Calculated properties

1. beta-Ga<sub>2</sub>O<sub>3</sub>, molybdenum-on-gallium substitution, Ga site in a shell of 6 O, mean radius 2.00 Å, charge states +1 and 0 with net moments of 2 μB and 3 μB respectively: DFT (r2SCAN) (remark: this method missed its lab check) trap level E<sub>t</sub> − E<sub>v</sub> (1+/0) 2.38 eV, trap depth E<sub>c</sub> − E<sub>t</sub> (1+/0) 0.64 eV
2. Ca interstitial in a-Al<sub>3</sub>O<sub>3</sub>N, cell average, taking the minimum-energy configuration from each cell: HSE06 on r²SCAN geometries (remark: not checked against measurements; a learned potential made the glass; a charge between them is left out, as it didn't stay on the guest) trap level E<sub>t</sub> − E<sub>v</sub> (2+/0) 3.45 eV
3. β-F<sub>3</sub>Y, interstitial phosphorus: hybrid DFT (HSE06) (remark: a lower state may be missing; the host's gap may be too narrow; this method missed its lab check) trap level E<sub>t</sub> − E<sub>v</sub> (3+/1+) 4.96 eV, trap depth E<sub>c</sub> − E<sub>t</sub> (3+/1+) 5.26 eV, trap level E<sub>t</sub> − E<sub>v</sub> (1+/0) 5.64 eV, trap depth E<sub>c</sub> − E<sub>t</sub> (1+/0) 4.59 eV, trap level E<sub>t</sub> − E<sub>v</sub> (0/1-) 6.21 eV, trap depth E<sub>c</sub> − E<sub>t</sub> (0/1-) 4.01 eV
4. Al<sub>7</sub>BN<sub>8</sub> (Cm, no. 8), carbon-on-aluminum substitution, chemically ordered alloy, 4b site, 4 N neighbors, mean bond length 1.90 Å: DD-RSH-CAM (remark: a charge may not be stable; an unsure finite-size correction; the carriers may be the host's own; this method missed its lab check) trap level E<sub>t</sub> − E<sub>v</sub> (3-/5-) 5.86 eV, trap depth E<sub>c</sub> − E<sub>t</sub> (3-/5-) 0.04 eV
5. alpha-quartz O<sub>2</sub>Si, carbon–carbon complex (C<sub>O</sub>–C<sub>O</sub>), ground-state configuration in each charge state: hybrid DFT (HSE06) (remark: not checked against measurements) trap level E<sub>t</sub> − E<sub>v</sub> (0/1-) 5.86 eV
6. zincblende Si<sub>0.5</sub>Ge<sub>0.5</sub>, carbon–hydrogen complex (C<sub>Si</sub>–H<sub>i</sub>), alloy with ordered site occupancy, spin-only moment 0 μ_B at charge state +1, 1 μ_B at charge state 0: hybrid DFT (HSE06) (remark: the same atoms are lower as another defect) trap level E<sub>t</sub> − E<sub>v</sub> (1+/0) 0.17 eV, trap depth E<sub>c</sub> − E<sub>t</sub> (1+/0) 0.92 eV
7. Cl on Se's site beside a vacancy of Se in the same plane in free-standing monolayer 2H-MoSe2: dielectric-dependent range-separated hybrid r²SCAN (remark: such values missed their lab check) trap level E<sub>t</sub> − E<sub>v</sub> (1+/0) 0.90 eV, trap depth E<sub>c</sub> − E<sub>t</sub> (1+/0) 1.54 eV, vacuum-aligned ε(+1/0) -5.09 eV, trap level E<sub>t</sub> − E<sub>v</sub> (0/1-) 1.90 eV, trap depth E<sub>c</sub> − E<sub>t</sub> (0/1-) 0.53 eV, vacuum-aligned ε(0/-1) -4.08 eV
8. m-HfO<sub>2</sub>, barium–tungsten complex (Ba<sub>Hf</sub>–W<sub>Hf</sub>), ground-state configuration in each charge state: hybrid DFT (HSE06) (remark: its two charges lie on unlike sites or axes; not checked against measurements) trap level E<sub>t</sub> − E<sub>v</sub> (0/1-) 3.43 eV, pressure coefficient of the (0/-1) transition level relative to the valence band maximum 20 meV/GPa, pressure coefficient of the depth of the (0/-1) charge transition level below the conduction band edge -20 meV/GPa
9. Mo interstitial in a-MgAl<sub>2</sub>O<sub>4</sub>, cell average, taking the minimum-energy configuration from each cell: PBEsol on r²SCAN geometries (remark: not checked against measurements; a learned potential made the glass; this method may prefer other sites) trap level E<sub>t</sub> − E<sub>v</sub> (2+/1+) 2.46 eV, trap level E<sub>t</sub> − E<sub>v</sub> (1+/0) 2.73 eV
10. ordered In<sub>0.75</sub>Al<sub>0.25</sub>As (P-43m, no. 215), rhodium-on-aluminum substitution, alloy with an ordered atomic arrangement: hybrid DFT (HSE06) (remark: spin-orbit coupling matters here, and is left out; less sure for a partly filled d or f shell; a charge may not be stable) trap level E<sub>t</sub> − E<sub>v</sub> (2+/1+) 0.12 eV, trap depth E<sub>c</sub> − E<sub>t</sub> (2+/1+) 0.92 eV
11. rhombohedral BaO<sub>3</sub>Ti, iron-on-titanium substitution: r²SCAN with HSE06 band edges (remark: less sure for a partly filled d or f shell; a charge may not be stable; the host's gap is unsure; this method missed its lab check) trap level E<sub>t</sub> − E<sub>v</sub> (2+/1+) 0.81 eV, trap depth E<sub>c</sub> − E<sub>t</sub> (2+/1+) 3.15 eV
12. α-Al<sub>2</sub>O<sub>3</sub>, magnesium–vacancy complex (Mg<sub>Al</sub>–V<sub>Al</sub>), ground-state configuration in each charge state: DD-r²SCAN (remark: the spin is unsure; the pair may not be bound; its two charges lie on unlike sites or axes; not checked against measurements) trap level E<sub>t</sub> − E<sub>v</sub> (1-/2-) 2.54 eV, pressure coefficient of the (-1/-2) transition level relative to the valence band maximum 22 meV/GPa, pressure coefficient of the depth of the (-1/-2) charge transition level below the conduction band edge 28 meV/GPa
13. cubic O<sub>3</sub>Sc<sub>2</sub> (Ia-3, no. 206), niobium-on-scandium substitution, lattice site of multiplicity 8 and Wyckoff letter a, bonded to 6 O, bond lengths averaging 2.12 Å: hybrid DFT (HSE06) (remark: less sure for a partly filled d or f shell; the host's gap may be too narrow) trap level E<sub>t</sub> − E<sub>v</sub> (2+/1+) 3.57 eV, trap depth E<sub>c</sub> − E<sub>t</sub> (2+/1+) 2.14 eV, trap level E<sub>t</sub> − E<sub>v</sub> (1+/0) 4.46 eV, trap depth E<sub>c</sub> − E<sub>t</sub> (1+/0) 1.25 eV, trap level E<sub>t</sub> − E<sub>v</sub> (0/1-) 5.03 eV, trap depth E<sub>c</sub> − E<sub>t</sub> (0/1-) 0.68 eV
14. interstitial W atom in organosilicate glass (SiCOH) with CH3:Si = 1:1, cell average, taking the minimum-energy configuration from each cell: DD-PBE0 on r²SCAN geometries (remark: not checked against measurements; the glass is a bond-switching model; this method may prefer other sites) trap level E<sub>t</sub> − E<sub>v</sub> (2+/1+) 3.22 eV
15. inverse spinel O<sub>4</sub>SnZn<sub>2</sub> (P4<sub>1</sub>22, no. 91), molybdenum-on-zinc substitution, lattice site of multiplicity 4 and Wyckoff letter a, bonded to 6 O, bond lengths averaging 2.13 Å: G₀W₀@r²SCAN + r²SCAN relaxation energies (remark: a lower state may be missing; less sure for a partly filled d or f shell; an unsure finite-size correction; the host's gap may be too narrow; not converged with the cell's size; not checked against measurements) trap level E<sub>t</sub> − E<sub>v</sub> (4+/3+) 0.82 eV
16. Al<sub>2</sub>MgO<sub>4</sub> spinel, iridium-on-magnesium substitution: hybrid DFT (HSE06) (remark: spin-orbit coupling matters here, and is left out; less sure for a partly filled d or f shell; the host's gap may be too narrow) trap level E<sub>t</sub> − E<sub>v</sub> (3+/2+) 1.18 eV, trap depth E<sub>c</sub> − E<sub>t</sub> (3+/2+) 6.00 eV, trap level E<sub>t</sub> − E<sub>v</sub> (2+/1+) 2.04 eV, trap depth E<sub>c</sub> − E<sub>t</sub> (2+/1+) 5.14 eV, trap level E<sub>t</sub> − E<sub>v</sub> (1+/0) 3.00 eV, trap depth E<sub>c</sub> − E<sub>t</sub> (1+/0) 4.18 eV